When N substituting for O in Lu₂Ti₄O₁₁ (C2/c, #15) (4e Wyckoff site, (x, y, z) = (0, 0.68, 0.25)) is calculated with r2SCAN with HSE06 band edges (remark: further charges may be stable), the no. of unpaired electrons for defect charge +3 is 2, the no. of unpaired electrons for defect charge +2 is 1 and the no. of unpaired electrons for defect charge -1 is 0.00. We ran r2SCAN on the (101̄0) surface of ε-Fe₂N (top layer half a layer of Fe₂N, then Fe₂N and Fe₂N) and found that its magnetic moment within the atomic spheres of the uppermost Fe atoms is 2.53 Bohr magnetons.